[r2SCAN+rVV10 shifted to the HSE06 gap] Cr(O2)F4 (P-1, no. 2): refractive index at long wavelengths = 2.56, electronic permittivity = 6.54, refractive index at 589 nm = 1.53, birefringence at long wavelengths = 1.993, birefringence at 589 nm = 1.023, onset of direct absorption at 1 per μm = 0.78 eV
[r2SCAN+rVV10 shifted to the HSE06 gap] CeYTe3 (Cmcm, no. 63): refractive index at 589 nm (along a) = 3.41, refractive index at 589 nm (along b) = 3.46, refractive index at 589 nm (along c) = 3.43
[r2SCAN+rVV10] C12H7Cl3 (Cc, no. 9): mean Bader basin volume (C) = 10.2 Å³, mean Bader basin volume (H) = 6.3 Å³, mean Bader basin volume (Cl) = 29.4 Å³
[r2SCAN+rVV10] Sr6Bi2PSe (P2_1/c, no. 14): field gradient Vzz (Bi) = -14.8 ×10²¹ V/m², field gradient's asymmetry (Bi) = 0.56, quadrupole coupling size (Bi) = 151 MHz, highest NQR line (Bi) = 24.5 MHz, field gradient Vzz (P) = -2.06 ×10²¹ V/m², field gradient's asymmetry (P) = 0.81
[r2SCAN+rVV10] Ca2ScZrSb4 (P2/m, no. 10): nearest neighbours (Zr–Sb) = 2.93 Å, nearest neighbours (Sc–Sb) = 2.94 Å, nearest neighbours (Ca–Sb) = 3.15 Å
[r2SCAN] Y2Sc2Si2O (I4/mmm, no. 139): states at the Fermi level = 0.37 per eV per atom
[r2SCAN+rVV10] Li3PaI7 (Cm, no. 8): magnetic moment = 0.00 μB/atom
[r2SCAN] FePd3Cu2 (P4/mmm, no. 123): interband ε2 (3 eV) = 11, interband ε2 (5 eV) = 5.3